Calculated properties

ωB97M-V/SMD//B3LYP-D4 with no outer waters gives the aqueous-phase ligand substitution [BiCl2(H2O)6]⁺ + Cl⁻ → [BiCl3(H2O)3] + 3 H2O (remark: this method missed its lab check; the method's mean absolute error on like measurements is 8.1 log units) a log₁₀ K_bind (25 °C) of 10.5 and a standard free energy of reaction (ΔG°_r, 25 °C) of -60.0 kJ/mol.

r²SCAN-D4/SMD//B3LYP-D4 with no outer waters gives the aqueous equilibrium [CoCl5(H2O)]²⁻ + Cl⁻ ⇌ [CoCl6]³⁻ + H2O (remark: the same calculation in ωB97M-V/SMD missed its lab check; the method's mean absolute error on like measurements is 8.8 log units; a closed shell was kept, though an open one is lower; a species may have a lower form) a log₁₀ K_bind (25 °C) of -6.3.

ωB97M-V/C-PCM//B3LYP-D4 with no outer waters gives the aqueous equilibrium [Ru(H2O)6]³⁺ + C2H3O3⁻ ⇌ [Ru(C2H3O3)(H2O)4]²⁺ + 2 H2O (ligand, in any protonation state: glycolate) (remark: the same calculation in ωB97M-V/SMD missed its lab check) a log₁₀ K_bind (25 °C) of 21.8.

ωB97M-V/SMD//B3LYP-D4 with 12 explicit outer waters plus a DLPNO-CCSD(T) correction found without them predicts that the aqueous equilibrium [Cd(H2O)7]²⁺ + C3H4N2 ⇌ [Cd(C3H4N2)(H2O)5]²⁺ + 2 H2O (ligand, in any protonation state: pyrazole) (remark: the same calculation in ωB97M-V/SMD missed its lab check; the method's mean absolute error on like measurements is 2.3 log units) has a log₁₀ K_bind (25 °C) of 4.1.

ωB97M-V/C-PCM//B3LYP-D4 with no outer waters gives the reaction [Ag(H2O)5]⁺ + CH2N5⁻ ⇌ [Ag(CH2N5)(H2O)] + 4 H2O in aqueous solution (ligand, in any protonation state: 5-aminotetrazolate) (remark: the same calculation in ωB97M-V/SMD missed its lab check; a structure keeps a stray imaginary mode) a log₁₀ K_bind (25 °C) of 6.3.

ωB97M-V/SMD//B3LYP-D4 with no outer waters predicts that the reaction [Ba(H2O)9]²⁺ + C2H3O2⁻ ⇌ [Ba(C2H3O2)(H2O)7]⁺ + 2 H2O in aqueous solution (ligand, in any protonation state: acetate) (remark: this method missed its lab check; the method's mean absolute error on like measurements is 8.1 log units) has a log₁₀ K_bind (25 °C) of 3.3 and a standard free energy of reaction (ΔG°_r, 25 °C) of -18.8 kJ/mol.

r²SCAN-D4/SMD//B3LYP-D4 with no outer waters predicts that the reaction of [PdCl(H2O)3]⁺ with Cl⁻ in water to give dissolved [PdCl2(H2O)2] and H2O (remark: the same calculation in ωB97M-V/SMD missed its lab check; the method's mean absolute error on like measurements is 8.8 log units) has a log₁₀ K_bind (25 °C) of 15.1.

r²SCAN-D4/SMD//B3LYP-D4 with 12 explicit outer waters predicts that the conversion of aqueous [Ni(H2O)6]²⁺ to [Ni(CH2N5)(H2O)5]⁺ by uptake of CH2N5⁻ and loss of H2O (ligand, in any protonation state: 5-aminotetrazolate) (remark: the same calculation in ωB97M-V/SMD missed its lab check; the method's mean absolute error on like measurements is 1.9 log units) has a log₁₀ K_bind (25 °C) of 5.2.

PBE0-D3(BJ)/SMD//B3LYP-D4 with 12 explicit outer waters predicts that the reaction [Co(H2O)6]²⁺ + C2H4NO2⁻ ⇌ [Co(C2H4NO2)(H2O)4]⁺ + 2 H2O in aqueous solution (ligand, in any protonation state: acetohydroxamate) (remark: the same calculation in ωB97M-V/SMD missed its lab check; the method's mean absolute error on like measurements is 2.2 log units) has a log₁₀ K_bind (25 °C) of 8.5.

PBE0-D3(BJ)/SMD//B3LYP-D4 with no outer waters predicts that the aqueous equilibrium [CoF5(H2O)]²⁻ + F⁻ ⇌ [CoF6]³⁻ + H2O (remark: the same calculation in ωB97M-V/SMD missed its lab check; the method's mean absolute error on like measurements is 8.8 log units; a species may have a lower form) has a log₁₀ K_bind (25 °C) of 4.4.

ωB97M-V/SMD//B3LYP-D4 with no outer waters gives the aqueous equilibrium [Cu(H2O)4]⁺ + C3H5NO2S²⁻ ⇌ [Cu(C3H5NO2S)(H2O)]⁻ + 3 H2O (ligand, in any protonation state: L-cysteinate) (remark: this method missed its lab check; the method's mean absolute error on like measurements is 8.1 log units) a log₁₀ K_bind (25 °C) of 23.4 and a standard free energy of reaction (ΔG°_r, 25 °C) of -133.4 kJ/mol.

PBE0-D3(BJ)/SMD//B3LYP-D4 with no outer waters gives the complexation reaction [Ce(C2O4)(H2O)6]⁺ + C2O4²⁻ → [Ce(C2O4)2(H2O)4]⁻ + 2 H2O in water (ligand, in any protonation state: oxalate) (remark: the same calculation in ωB97M-V/SMD missed its lab check; the method's mean absolute error on like measurements is 8.8 log units) a log₁₀ K_bind (25 °C) of 10.1.

ωB97M-V/SMD//B3LYP-D4 with 12 explicit outer waters predicts that the anation of [Co(H2O)6]³⁺ by C6H4N3⁻ in aqueous medium to yield [Co(C6H4N3)(H2O)5]²⁺ and H2O (ligand, in any protonation state: benzotriazole) (remark: this method missed its lab check; the method's mean absolute error on like measurements is 1.8 log units; a ligand is largely a radical, so the oxidation state is only formal; a species' energy may be somewhat high, as it was relaxed in another filling of its open shell) has a log₁₀ K_bind (25 °C) of 4.6 and a standard free energy of reaction (ΔG°_r, 25 °C) of -26.0 kJ/mol.

ωB97M-V/C-PCM//B3LYP-D4 with no outer waters predicts that the aqueous equilibrium [Fe(H2O)6]³⁺ + C3H4N2 ⇌ [Fe(C3H4N2)(H2O)5]³⁺ + H2O (ligand, in any protonation state: imidazole) (remark: the same calculation in ωB97M-V/SMD missed its lab check) has a log₁₀ K_bind (25 °C) of 9.6.

LC-ωPBE-D3(BJ)/SMD//B3LYP-D4 with no outer waters gives the reaction [Zn(H2O)6]²⁺ + NO2⁻ ⇌ [Zn(NO2)(H2O)4]⁺ + 2 H2O in aqueous solution (ligand, in any protonation state: nitrite) (remark: the same calculation in ωB97M-V/SMD missed its lab check; the method's mean absolute error on like measurements is 8.8 log units) a log₁₀ K_bind (25 °C) of 4.9.

DLPNO-CCSD(T)/CBS//B3LYP-D4 plus ωB97M-V/SMD solvation with no outer waters gives the aqueous equilibrium [Cd(NH2OH)(H2O)5]²⁺ + NH2OH ⇌ [Cd(NH2OH)2(H2O)5]²⁺ (ligand, in any protonation state: hydroxylamine) (remark: the same calculation in ωB97M-V/SMD missed its lab check; the method's mean absolute error on like measurements is 9.5 log units) a log₁₀ K_bind (25 °C) of -1.8.

LC-ωPBE-D3(BJ)/SMD//B3LYP-D4 with no outer waters gives the aqueous equilibrium [Cr(H2O)6]³⁺ + C3H3N2⁻ ⇌ [Cr(C3H4N2)(OH)(H2O)4]²⁺ + H2O (ligand, in any protonation state: imidazole) (remark: the same calculation in ωB97M-V/SMD missed its lab check; the method's mean absolute error on like measurements is 8.8 log units) a log₁₀ K_bind (25 °C) of 30.3.

ωB97M-V/SMD//B3LYP-D4 with no outer waters gives the aqueous equilibrium [Sc(H2O)7]³⁺ + C2H6O7P2²⁻ ⇌ [Sc(C2H6O7P2)(H2O)5]⁺ + 2 H2O (ligand, in any protonation state: 1-hydroxyethane-1,1-diphosphonate) (remark: this method missed its lab check; the method's mean absolute error on like measurements is 8.1 log units) a log₁₀ K_bind (25 °C) of 21.7 and a standard free energy of reaction (ΔG°_r, 25 °C) of -123.9 kJ/mol.

PBE0-D3(BJ)/SMD//B3LYP-D4 with no outer waters gives the reaction [Co(H2O)6]²⁺ + C6H5O3⁻ ⇌ [Co(C6H5O3)(H2O)4]⁺ + 2 H2O in aqueous solution (ligand, in any protonation state: maltolate) (remark: the same calculation in ωB97M-V/SMD missed its lab check; the method's mean absolute error on like measurements is 8.8 log units) a log₁₀ K_bind (25 °C) of 14.3.

ωB97M-V/C-PCM//B3LYP-D4 with no outer waters gives the displacement of 2 H2O from aqueous [Ru(H2O)6]³⁺ by one C3H6NO2⁻ anion to form [Ru(C3H6NO2)(H2O)4]²⁺ (ligand, in any protonation state: L-alaninate) (remark: the same calculation in ωB97M-V/SMD missed its lab check) a log₁₀ K_bind (25 °C) of 39.7.

r²SCAN-D4/SMD//B3LYP-D4 with 12 explicit outer waters predicts that the aqueous equilibrium [Fe(NH3)(H2O)5]²⁺ + NH3 ⇌ [Fe(NH3)2(H2O)4]²⁺ + H2O (remark: the same calculation in ωB97M-V/SMD missed its lab check; the method's mean absolute error on like measurements is 1.9 log units) has a log₁₀ K_bind (25 °C) of 2.1.

ωB97M-V/C-PCM//B3LYP-D4 with no outer waters predicts that the displacement of 4 H2O from aqueous [Bi(H2O)8]³⁺ by one C2H4NO2⁻ anion to form [Bi(C2H5NO2)(OH)(H2O)3]²⁺ (ligand, in any protonation state: glycinate) (remark: the same calculation in ωB97M-V/SMD missed its lab check) has a log₁₀ K_bind (25 °C) of 26.8.

DLPNO-CCSD(T)/CBS//B3LYP-D4 plus ωB97M-V/SMD solvation with no outer waters predicts that the aqueous equilibrium [Zr(H2O)8]⁴⁺ + Cl⁻ ⇌ [ZrCl(H2O)7]³⁺ + H2O (remark: the same calculation in ωB97M-V/SMD missed its lab check; the method's mean absolute error on like measurements is 9.5 log units) has a log₁₀ K_bind (25 °C) of 10.7.

DLPNO-CCSD(T)/CBS//B3LYP-D4 plus ωB97M-V/SMD solvation with no outer waters predicts that the anation of [Au(H2O)4]³⁺ by C5H7O2⁻ in aqueous medium to yield [Au(C5H7O2)(H2O)3]²⁺ and H2O (ligand, in any protonation state: acetylacetonate) (remark: the same calculation in ωB97M-V/SMD missed its lab check; the method's mean absolute error on like measurements is 9.5 log units; a structure keeps a stray imaginary mode) has a log₁₀ K_bind (25 °C) of 51.7.